Simulation summary

| formula | space group | theory | result |
|---|---|---|---|
| C17H19NO2 | P21 | r2SCAN+rVV10 | volume 8.3 Å³ per atom |
| alpha-Ti3SiC2 | - | r2SCAN meta-GGA | elastic constant (C11) 383 GPa; elastic constant (C12) 91.0 GPa; elastic constant (C13) 105 GPa; elastic constant (C33) 373 GPa; elastic constant (C44) 158 GPa |
| KBSe3 | Cc | r2SCAN+rVV10 shifted to the HSE06 gap | computed onset above band gap 0.23 eV; onset of direct absorption at 10 per μm 3.10 eV; direct absorption at 589 nm 0.00 per μm; efficiency of an ideal solar cell 0.5 μm thick by direct absorption 10.1 % |
| gallium chromium oxide GaCr2O6 | P42/mnm | HSE06 hybrid DFT | computed gap of one spin 3.48 eV |
| Sc-Pd-Cu-Al compound Sc2PdCuAl4 | Amm2 | r2SCAN meta-GGA | interband ε2 (0.5 eV) 28; interband ε2 (0.75 eV) 30; interband ε2 (1 eV) 43; interband ε2 (1.25 eV) 36; interband ε2 (1.5 eV) 33; interband ε2 (2 eV) 22 |
| rubidium manganese neptunium oxide RbMnNpO6 | P312 | r2SCAN shifted to the HSE06 gap | refractive index at long wavelengths 2.05; electronic permittivity 4.20; refractive index at 589 nm 2.14; birefringence at long wavelengths 0.283; birefringence at 589 nm 0.338; Abbe number 15 |
| magnesium technetium hydride Mg3TcH7 | P63/mmc | r2SCAN meta-GGA | electron density of states mass 3.6 m_e; effective density of conduction states at 300 K 1.7e+20 per cm³; distance to the next conduction band 0.25 eV; hole mass 4.4 m_e; hole density of states mass 12 m_e; effective density of valence states at 300 K 1.1e+21 per cm³ |
| FrCuCm2S4 | Cmcm | HSE06 hybrid DFT | computed least direct gap 1.96 eV; computed band gap with spin-orbit coupling 1.90 eV |
| CsHgCl3 | P32 | r2SCAN+rVV10 | bulk modulus 18 GPa |
| Ba3PbHf2O9 | P-3m1 | r2SCAN shifted to the HSE06 gap | onset of direct absorption at 1 per μm 4.75 eV; computed onset above band gap 0.27 eV; onset of direct absorption at 10 per μm 4.87 eV; direct absorption at 589 nm 0.00 per μm; efficiency of an ideal solar cell 0.5 μm thick by direct absorption 0.0 % |
| iron nickel germanide FeNi6Ge | P4/mmm | r2SCAN meta-GGA | formation energy -0.17 eV per atom |
| Sr-Au-Sn compound SrAu4Sn | C2/m | r2SCAN meta-GGA | states at the Fermi level 0.39 per eV per atom |